With HSE06 ΔSCF on r2SCAN+rVV10 geometries, we obtain for a Cl atom (in Cl3Ge; bonded to Ge) of reacted GeCl4 (split into Cl3Ge (on Hf and O) and Cl (on Hf)) on OH-terminated m-HfO2(-111) (terminal OH: 2.3 nm⁻², bridging OH: 2.3 nm⁻²) (adsorbed at a surface density of 0.76 × 10¹⁴ per cm²) (remark: its lab check passed, but had no case like this; other products may be lower) a core-level Cl 2p3/2 binding energy (from the vacuum level of the adsorbate-free surface, calibrated to one measured line) of 203.67 eV. Calculations on a Cl atom (bonded to Al of the surface) of reacted SiMe3Cl (split into C3H9Si (on O) and Cl (on Al)) on α-Al2O3 with a hydroxylated (0001) facet carrying terminal OH at 5.1 nm⁻² and bridged OH at 5.1 nm⁻² (adsorbed at a surface density of 0.73 × 10¹⁴ per cm²) with HSE06 ΔSCF on r2SCAN+rVV10 geometries (remark: its lab check passed, but had no case like this; other products may be lower) yield a core-level Cl 2p3/2 binding energy (from the vacuum level of the adsorbate-free surface, calibrated to one measured line) of 205.05 eV.